rhombohedral Sn$_3$RhCo$_3$Ge$_3$Te$_6$ (R3, rhombohedral) by strained cells' stresses (r²SCAN) → longitudinal modulus used as AMSET input 164 GPa
monoclinic In$_2$TlKTeSe$_3$ (P2$_1$, monoclinic), temperature: 600, bands: hse06, carriers: electrons, doping: 19 by strained cells' stresses (r²SCAN+rVV10) → longitudinal modulus used as AMSET input 49 GPa
PdBr2 (Pnnm), temperature: 600, bands: hse06, carriers: electrons, doping: 19 by strained cells' stresses (r²SCAN) → longitudinal modulus used as AMSET input 20 GPa
tetragonal AuCaSrSb (P4/nmm, tetragonal), temperature: 300, bands: hse06, carriers: holes, doping: 19 by strained cells' stresses (r²SCAN) → longitudinal modulus used as AMSET input 80 GPa
cubic NiGeS (P2$_1$3, cubic), temperature: 600, bands: hse06, carriers: holes, doping: 19 by strained cells' stresses (r²SCAN+rVV10) → longitudinal modulus used as AMSET input 248 GPa
tetragonal WCu$_2$Te$_4$ (I$\bar{4}$2m, tetragonal), temperature: 600, bands: hse06, carriers: holes, doping: 19 by strained cells' stresses (r²SCAN) → longitudinal modulus used as AMSET input 37 GPa
trigonal Ir$_2$PtCs$_2$Te$_6$ (P$\bar{3}$1m, trigonal), temperature: 300, bands: hse06, carriers: holes, doping: 19 by strained cells' stresses (r²SCAN+rVV10) → longitudinal modulus used as AMSET input 70 GPa
AgBiTeSe (R3m), temperature: 300, bands: hse06, carriers: holes, doping: 19 by strained cells' stresses (r²SCAN+rVV10) → longitudinal modulus used as AMSET input 90 GPa
trigonal InGeTe$_3$ (P$\bar{3}$1m, trigonal) by strained cells' stresses (r²SCAN+rVV10) → longitudinal modulus used as AMSET input 46 GPa
rhombohedral Sn$_3$LaNaTe$_5$ (R3m, rhombohedral), temperature: 600, bands: hse06, carriers: electrons, doping: 19 by strained cells' stresses (r²SCAN+rVV10) → longitudinal modulus used as AMSET input 61 GPa
rhombohedral MoIn$_6$O$_{12}$ (R$\bar{3}$, rhombohedral), temperature: 900, bands: hse06, carriers: electrons, doping: 19 by strained cells' stresses (r²SCAN) → longitudinal modulus used as AMSET input 262 GPa
HgZnSnTe4 (I-4), temperature: 600, carriers: electrons, doping: 19 by strained cells' stresses (r²SCAN+rVV10) → longitudinal modulus used as AMSET input 50 GPa
Ag2PdO2 (Immm), temperature: 300, bands: hse06, carriers: electrons, doping: 19 by strained cells' stresses (r²SCAN+rVV10) → longitudinal modulus used as AMSET input 145 GPa
orthorhombic B$_2$O$_3$ (Pbca, orthorhombic), temperature: 300, bands: hse06, carriers: electrons, doping: 19 by strained cells' stresses (r²SCAN) → longitudinal modulus used as AMSET input 483 GPa
Ag2In2Te3Se (C2), temperature: 900, bands: hse06, carriers: holes, doping: 19 by strained cells' stresses (r²SCAN) → longitudinal modulus used as AMSET input 62 GPa
orthorhombic CdP (Pbca, orthorhombic), temperature: 900, bands: hse06, carriers: electrons, doping: 19 by strained cells' stresses (r²SCAN+rVV10) → longitudinal modulus used as AMSET input 116 GPa